{"compound": "InAlPAs", "space_group": "I212121", "system": "Cd substituting for Al, 1 in 8", "method": "MACE-MPA-0 (machine-learned potential)", "substitution energy [eV]": 1.10}
{"compound": "ZrMoSe3Te", "space_group": "P3m1", "system": "Cl_Se (site 2 of 3), 1-in-12 replacement", "method": "SCAN+rVV10", "remark": "doubtful: it includes the strain energy of another functional's geometry", "substitution energy [eV]": 0.39}
{"compound": "La8Rh5Ag", "space_group": "I-4", "system": "Ir_Rh (site 2 of 2), 1-in-10 replacement", "method": "DFT-HSE06", "remark": "doubtful: it includes the strain energy of another functional's geometry", "substitution energy [eV]": 0.13}
{"compound": "In3GaP2As2", "space_group": "R3m", "system": "Sb_P (site 1 of 4), 1-in-12 replacement", "method": "DFT-PBEsol", "remark": "doubtful: it relaxed to a cell whose proportions differ from the given one's by over 8%", "substitution energy [eV]": 0.56}
{"compound": "CaAuIn2", "space_group": "Cmcm", "system": "Sr substituting for Ca, 1 in 8", "method": "DFT-HSE06", "substitution energy [eV]": 0.05}
{"compound": "chalcopyrite silver indium sulfide", "space_group": "I-42d", "system": "Al_In, 1-in-8 replacement", "method": "r2SCAN+D3(BJ)", "substitution energy [eV]": -1.29}
{"compound": "ordered Si0.5Ge0.25Sn0.25", "space_group": "P1", "system": "As_Sn (next to 4 Si), 1-in-8 replacement", "method": "DFT-PBEsol", "substitution energy [eV]": -0.35}
{"compound": "In2SnO5", "space_group": "Cmcm", "system": "Ge substituting for In, 1 in 8", "method": "SOGGA11", "remark": "doubtful: it includes the strain energy of another functional's geometry", "substitution energy [eV]": 1.41}